Crystal & Space group & Case & Theory & Remark & Strain energy per atom [meV atom⁻¹] \\
\hline
hcp cobalt & P63/mmc & ε_biax = +1.6% in the (0001) plane, all other strains zero & r²SCAN & doubtful & 9.431 \\